DFT results

one Pb atom on a substrate-free 1T-HfS2 single layer with an isolated S vacancy in the upper atomic plane of S, transition state for permeation through the layer / r2SCAN+rVV10 (remark: the spin state depends on the k-mesh) / Hirshfeld moment of Pb: 0.02 μB / net spin moment: 2 μB